First-principles data

Calculations on AgCu₃Ge₄O₁₂ (P2/m) with r2SCAN meta-GGA yield a mean atomic volume of 13 Å³/atom.
Calculations on Ra₂BeF₆ (I4/mmm) with r2SCAN0 yield a calculated direct band gap of 10.46 eV, a density ρ of 7.22 g/cm³ and an E_compound − E_competing phases of 153 meV atom⁻¹.